Simulation summary

SevenNet-l3i5 (machine-learned potential) run on orthorhombic NiSi2Zr in Cmcm finished: energy of formation = -0.75 eV per atom
r²SCAN+rVV10 run on tetragonal Mn3Ni2 in P4/mmm, (001) surface, 7.6-Å-thick slab finished: density of states within about 0.2 eV of the Fermi level = 0.650 states/eV per atom, spin polarisation near the Fermi level = -46.58 %, largest spin moment on one atom = 3.758 μB